CDy₂F₂ in P3̄m1, start: r²SCAN; GW (G₀W₀@r2SCAN) (remark: 4f levels left out); computed electronic band gap 2.19 eV